First-principles data

3C-silicon carbide (F-43m), B incorporated on the Si sublattice paired with B incorporated on the Si sublattice (B_Si–B_Si), 3C polytype, charge -1, spin 1/2, about Cs symmetry, nucleus: Si with 4 C at 1.88 to 1.90 Å, 4.92 Å from the atom with the most spin, mean of 2 alike
functional: r²SCAN on HSE06 geometries
remark: the isotropic part lacks core polarization
isotropic hyperfine interaction with the ²⁹Si nucleus: -10.9 MHz
anisotropic ²⁹Si hyperfine constant b (A∥ = a + 2b): -2.25 MHz

silicon, substitutional Au paired with substitutional In (Au_Si–In_Si), charge 0, spin 1, about C3v symmetry, nucleus: Si with 4 Si at 2.35 to 2.36 Å, 5.93 Å from the atom with the most spin, mean of 6 alike
functional: HSE
remark: the ground state is unsure; the isotropic part lacks core polarization
isotropic hyperfine interaction with the ²⁹Si nucleus: -8.17 MHz
anisotropic ²⁹Si hyperfine constant b (A∥ = a + 2b): -2.09 MHz